{"compound": "Pb4CdS3Se2", "space_group": "R3m", "method": "DFT-PBEsol", "lowest zone-center optical phonon frequency (negative if imaginary) [1/cm]": 34.95}
{"compound": "RbBrF6", "space_group": "R-3m", "method": "DFT-PBEsol", "lowest zone-center optical phonon frequency (negative if imaginary) [1/cm]": -33.66}
{"compound": "zinc blende GaN", "system": "(110) in-plane biaxial strain of -1.2%", "lab value": "unstrained GaN (zincblende, F-43m): electronic permittivity = 5.3 (300 K), refractive index = 2.5 (at 413 nm)", "method": "DFT-PBEsol", "lowest zone-center optical phonon frequency (negative if imaginary) [1/cm]": 543.6, "mean clamped-ion dielectric constant": 5.845, "static refractive index n(0) averaged over directions": 2.418}
{"compound": "HfSn3O8", "space_group": "P-4m2", "system": "-0.5% uniaxial strain along [001]", "method": "DFT-r2SCAN", "lowest zone-center optical phonon frequency (negative if imaginary) [1/cm]": 45.90, "mean clamped-ion dielectric constant": 3.784, "static refractive index n(0) averaged over directions": 1.945, "birefringence (n_e − n_o)": 0.023}